Crystal & Space group & Case & Method & Remark & Result \\
\hline
TiAg2 & P4/nmm & - & DFT-r2SCAN & - & density of electronic states g(E) within roughly 0.4 eV on either side of the Fermi level 0.486 states/eV per atom \\
rock-salt TiN & Fm-3m & Cr substituting for Ti, 1 in 16 & DFT-PBEsol & doubtful & net spin magnetisation per cell 2.362 μB \\